Calculated properties

Within r2SCAN, InAl3N3Sb (No. 8) is found to have a DOS within ~0.2 eV of EF of 0.191 states/eV per atom. Within PBEsol, rock salt yttrium monoselenide (under 4.5 GPa) is found to have a DOS within ~0.2 eV of EF of 0.462 states/eV per atom and a mean Fermi speed of 8.936 10⁵ m/s. Within LDA, AgInTe2 (silver indium telluride) (No. 156) (+1.6% biaxial strain parallel to (0001)) is found to have a DOS within ~0.2 eV of EF of 0.176 states/eV per atom and a mean Fermi speed of 2.879 10⁵ m/s. Within PBEsol, RbSnTe2 (No. 140) is found to have a DOS within ~0.2 eV of EF of 0.312 states/eV per atom. Rh3AgCu2Al2 (Pmmm) was studied in AM05, where its DOS within ~0.2 eV of EF equals 0.365 states/eV per atom. Within PBEsol, MoIrCo5Al (No. 38) is found to have a DOS within ~0.2 eV of EF of 1.187 states/eV per atom. YNiCu (No. 51) (+1% biaxial strain parallel to (100)) was studied in PBEsol, where its DOS within ~0.2 eV of EF equals 0.635 states/eV per atom, its E_strain equals 0.689 meV per atom and its mean biaxial stress (tension positive) equals 0.832 GPa. Nb2Rh2In (No. 139) was studied in PBEsol, where its DOS within ~0.2 eV of EF equals 0.936 states/eV per atom. TiSnSSe3 (No. 8) was studied in r2SCAN+rVV10, where its DOS within ~0.2 eV of EF equals 0.220 states/eV per atom. Within PBEsol, SrScNi2Ga2 (No. 164) (using the SrScPt2Ga2 cell parameters) (remark: doubtful: a control may not isolate what it is meant to, or may not be quite as described) is found to have a DOS within ~0.2 eV of EF of 0.719 states/eV per atom, a GH of 29.11 GPa, a Young's modulus (Voigt–Reuss–Hill average) of 73.07 GPa, a C11 of 121.1 GPa, a C12 of 39.91 GPa and a C13 of 18.76 GPa. Ti3Nb3C4 (No. 156) was studied in mBEEF, where its DOS within ~0.2 eV of EF equals 0.583 states/eV per atom. LuPt2Al2 (No. 129) (uniaxially strained by +1% along [110]) was studied in PBEsol, where its DOS within ~0.2 eV of EF equals 0.464 states/eV per atom, its E_strain equals 0.790 meV per atom and its σ_uniaxial (tensile > 0) equals 1.477 GPa. Within PBEsol, CrWF6 (R-3) (remark: doubtful: a missing or small moment may come from starting with too little spin, or none) is found to have a DOS within ~0.2 eV of EF of 0.983 states/eV per atom, a spin polarisation in the vicinity of the Fermi level of -33.20 % and a maximum spin magnetic moment on a single atom of 3.446 μB. Within HSE06, YHfPt6 (No. 123) is found to have a DOS within ~0.2 eV of EF of 0.339 states/eV per atom. Within PBEsol, Ba2IrRhTa2F2 (P-4m2) is found to have a DOS within ~0.2 eV of EF of 0.809 states/eV per atom. LuGeTeO6 (P312) (on the lattice of LaGeTeO6) was studied in PBEsol (remark: doubtful: the average over energy may be far from the value at the Fermi level itself, and can even change the other way), where its DOS within ~0.2 eV of EF equals 0.509 states/eV per atom.